Crystal	Symmetry	System	Theory	Remark	Result
bcc tantalum	-	dilute Ru solute	r2SCAN meta-GGA	it replaces Ta	heat of solution from its element -1.32 eV; heat of solution at saturation 0.06 eV; change of volume -5.7 Å³ per solute atom; strongest binding with a neighbouring vacancy 0.23 eV
Y6SeO12	R-3	La atom occupying an Y lattice site	r2SCAN with HSE06 band edges	further charges may be stable	transition level above valence band (0/-4) 2.68 eV; transition level below conduction band (0/-4) 1.23 eV
Ga5As3Se3	Pmm2	N atom occupying a Se lattice site, site 2h at 0.5 0.35 0.28	r2SCAN+rVV10 with HSE06 band edges	further charges may be stable	zero phonon line (electron capture at charge 0) 0.98 eV; relaxation energy (electron capture at charge 0) 0.48 eV; mean phonon energy (electron capture at charge 0) 21 meV; lower bound on the Huang Rhys factor (electron capture at charge 0) 22.7; classical barrier to nonradiative capture (electron capture at charge 0) 0.13 eV; emission peak if radiative (electron capture at charge 0) 0.50 eV
2H-WSe2	P63/mmc	N on Se's site next to a vacancy of W	HSE06 hybrid DFT	N_Se–v_W(0) is lower with its parts further apart	transition level above valence band (0/-1) 0.29 eV; transition level below conduction band (0/-1) 1.16 eV
Cd4SeS3	Pmn21	Cd vacancy, site 2a at 0 0.16 0	r2SCAN+rVV10 with HSE06 band edges	further charges may be stable	emission width at 300 K (electron capture at charge -1) 0.37 eV
NbSe2	P63/mmc	-	r2SCAN+rVV10	-	layer electron affinity 5.52 eV; layer net moment 1 μB per formula unit; layer thickness between outermost nuclei 3.35 Å; layer strain when freed 0.0 %; layer spacing in the crystal 6.50 Å; shortest contact between layers 3.74 Å
BaSc2Si3O10	P21/m	Ba vacancy, in the growth that favours it most	r2SCAN with HSE06 band edges	-	formation energy with Fermi level in mid gap 0.57 eV
Ba2GeS4	Pnma	Al on Ge's site	r2SCAN+rVV10 with HSE06 band edges	The perfect crystal gains by a distortion that a defect or a carrier set off in another calculation, so it is probably unstable at 0 K, and these numbers are for the undistorted form	unpaired electrons (charge +1) 0.00; unpaired electrons (charge 0) 1; unpaired electrons (charge -1) 0.00